Simulation summary

According to DFT-r2SCAN, tetragonal LiBe<sub>2</sub>AlSe<sub>4</sub> [I-42m, no. 121] has a distance to the next valence band of 0.00 eV.